Computed values

reduced-density amorphous InGaZnO₄ (ρ = 5.24 g cm⁻³), O atom (neighbours Ga at 1.79 Å (which has 4 O), In at 2.10 Å (5 O), In at 2.21 Å (5 O); 2.0 Å from the defect) at an O vacancy holding one H (charge -1; as H on metal; the missing O was bonded to 1 In, 1 Ga and 1 Zn; nearest metals Ga at 1.8 Å, Zn at 2.1 Å, In at 2.3 Å, Zn at 2.9 Å and Zn at 3.2 Å); HSE06 ΔSCF on r²SCAN geometries (remark: not checked against measurements; a learned potential made the glass; it may ionize in a larger cell; metals trap two of the electrons, and in HSE06 such forms are almost never as stable as charge +1; without the cell's charged background, about 0.2 eV higher per unit of positive charge); O 1s binding energy relative to the average for oxygen in the defect-free film: -0.37 eV